DFT results

We ran r2SCAN+rVV10 on an Ag atom occupying a Ni lattice site in CuAu-type NiPt (site fraction 1/16) (remark: doubtful: it includes the strain energy of another functional's geometry) and found that its ΔE_sub is 0.9 eV.
We ran GGA-PBEsol on a Fe atom occupying an Ir lattice site (next to 6 Ir, 2 Ru and 5 Si) in RuIr3Si2 (Pmc21, No. 26) (site fraction 1/12) and found that its ΔE_sub is 0.4 eV.